Computed values

Q: What does r2SCAN+rVV10 give for AlBr₃ on hydroxylated α-cristobalite SiO₂(101) with 4.9 Q3 silanols per nm² (not dissociated, surface concentration 0.61E14 cm-2) (remark: this method missed its lab check; counts from the monomer, though the vapour can be largely dimers)?
A: The adsorption energy, defined as E(adsorbate/surface) − E(surface) − E(free adsorbate) is -1.69 eV.

Task: estimate the RPBE-D3//r2SCAN+rVV10 result for SiH2(NMe2)2 adsorbed on fluorinated monoclinic HfO2(-111), with 18.3 F per nm² (coverage 0.76 per nm², intact) (remark: not checked against measurements; the surface is metastable, as it has a lower form; a bond of the surface opens).
Answer: adsorption energy, defined as E(adsorbate/surface) − E(surface) − E(free adsorbate) -1.40 eV

Task: estimate the HSE06-D3//r2SCAN+rVV10 result for CoCp(CO)2 adsorbed on amorphous Al2O3 with 7.2 F per nm² (coverage 0.90 per nm², intact) (remark: not checked against measurements; one small patch, and a learned potential made the glass; the surface is metastable, as it has a lower form; a bond of the surface opens).
Answer: adsorption energy, defined as E(adsorbate/surface) − E(surface) − E(free adsorbate) -1.27 eV

Task: estimate the RPBE-D3//r2SCAN+rVV10 result for SiMe4 adsorbed on Si(100)-(2×1), with one F on each dimer atom (coverage 0.85 per nm², intact) (remark: not checked against measurements).
Answer: adsorption energy, defined as E(adsorbate/surface) − E(surface) − E(free adsorbate) -0.25 eV